First-principles data

According to HSE06, a neutral Cu-on-Ti antisite defect in Cu$_2$Ti$_3$CrS$_8$ in #166 (calculated in a cell of 28 atoms) (remark: not the ground state; doubtful) has a spin polarisation near the Fermi level of 14.82 % and a net spin moment of the cell of 4.849 μB. According to r2SCAN, an Ag dopant on an Ir site in Ti$_2$CrIr in #123 (1-in-8 replacement) has a spin polarisation near the Fermi level of -57.95 % and a largest spin moment on one atom of 1.834 μB. According to HSE06, a Co dopant on a Ru site in RuRh$_2$Pd in #123 (1-in-8 replacement) has a spin polarisation near the Fermi level of -0.14 % and a largest spin moment on one atom of 2.448 μB. According to BEEF-vdW, Sr3LaFe4O12 in Im-3m (remark: doubtful) has a spin polarisation near the Fermi level of -48.55 %. According to r2SCAN, Ta$_5$Mn$_4$Fe in #123 has a spin polarisation near the Fermi level of 47.40 % and a largest spin moment on one atom of 1.370 μB. At the SOGGA level, Ti$_3$Co$_8$Al in #47 shows a spin polarisation near the Fermi level of -11.58 % and a largest spin moment on one atom of 0.338 μB. According to PBEsol, the (101) surface of BaFe2Si2 in I4/mmm (3.8 Å film) (remark: doubtful) has a spin polarisation near the Fermi level of -57.85 %. According to PBEsol, ErCrO$_3$ (erbium chromite) in #62 (remark: doubtful: differences from other cells or methods may come from unequal k-meshes, smearings or other settings) has a spin polarisation near the Fermi level of -41.93 %. According to optB86b-vdW, a Ge dopant on a Si site (site 2 of 3) in Fe$_{11}$Si$_5$ in #221 (1-in-10 replacement) (remark: doubtful: the average over energy may be far from the value at the Fermi level itself, and can even change the other way) has a spin polarisation near the Fermi level of 37.15 %. At the LDA level, the (10-11) surface of ScCr6Ge6 in P6/mmm (7.6 Å film) (remark: doubtful) shows a spin polarisation near the Fermi level of -0.69 % and a largest spin moment on one atom of 2.329 μB. At the PBEsol level, a Sn dopant on a Ga site in Mn$_2$RhGa in #216 (1-in-8 replacement) (remark: not the ground state) shows a spin polarisation near the Fermi level of -18.27 % and a largest spin moment on one atom of 3.218 μB. According to r2SCAN, a Mn dopant on a Cu site in Ti$_3$Cu$_2$O in #213 (1-in-8 replacement) has a spin polarisation near the Fermi level of -4.95 % and a largest spin moment on one atom of 3.460 μB.